{"compound": "GaSb/amorphous MgO interface", "method": "r2SCAN with hybrid band edges", "remark": "a learned potential made the glass; this method failed its lab check", "CBO (insulator minus the semiconductor) [eV]": 1.693, "VBO (barrier for holes from the semiconductor into the insulator) [eV]": 3.451}
{"compound": "CdS(11-20) [P63mc] on top of PtS(101) [P42/mmc]", "method": "r2SCAN+rVV10", "ideal work of separation [J/m²]": 1.03, "minimum interfacial distance [Å]": 2.39, "dipole-induced potential shift at the interface [eV]": 0.01}